Compound  Symmetry  System  Method  Remark  Result
TaSeS  R3m  (2+2) SL  SCAN+rVV10  -  volume per atom 20.6 Å^3/atom
ZrHfCrSe  Amm2  (1+1) SL  MS2  doubtful: a missing or small moment may come from starting with too little spin, or none  N(E) within ~0.4 eV of E_F 0.562 states/eV per atom
CuAl2-type dimolybdenum boride  -  -  r²SCAN  -  N(E) within ~0.4 eV of E_F 0.607 states/eV per atom
CrTi2HfC2N2  Cm  (2+2) SL  MS-B86bl  -  computed band gap 0.00 eV
V4InGaC2  P-6m2  (1+1) SL  MACE-MPA-0 (machine-learned potential)  -  Voigt–Reuss–Hill shear modulus 86.12 GPa; E_VRH 221.2 GPa; highest Gamma-point phonon wavenumber of the calculated cell 547.0 cm^-1; Poisson's ratio (Voigt–Reuss–Hill average) 0.284; aggregate compressional wave velocity V_P 6.501 km s⁻¹; aggregate shear-wave velocity V_S 3.570 km s⁻¹
ScGaGeTe  P21/m  2 + 2 superlattice  GAM  -  N(E) within ~0.4 eV of E_F 0.370 states/eV per atom
TaCo4Cu  F-43m  -  r²SCAN  -  a 6.614 Å; crystallographic density D_x 11.02 g cm⁻³; mean nearest-neighbor separation 2.471 Å; average distance from Ta to its 16 nearest neighbors 2.772 Å
A15 W3Si  -  -  PBEsol+SOC  -  N(E) within ~0.4 eV of E_F 0.447 states/eV per atom
CaPd2GeSi  I4mm  -  MACE-MPA-0 (machine-learned potential)  -  elastic stiffness coefficient c44 36.74 GPa; Poisson's ratio (Voigt–Reuss–Hill average) 0.337; aggregate compressional wave velocity V_P 4.526 km s⁻¹; aggregate shear-wave velocity V_S 2.242 km s⁻¹; Θ_D (elastic) 284.1 K
K2BiSbS2Te2  P21/m  (2+2) SL  PBEsol  -  average distance from Bi to its 6 nearest neighbors 2.986 Å; average distance from Sb to its 6 nearest neighbors 2.928 Å
MgMnSe2  P4/mmm  (1+1) SL  r²SCAN  not the ground state  maximum local spin moment 4.629 μ_B
Zr4RuRh3  Amm2  -  r²SCAN  -  volume per atom 17.9 Å^3/atom